formula	symmetry	theory	mean atomic volume [Å^3/atom]
Ag3Ga	Pm-3m, no. 221	r2SCAN	17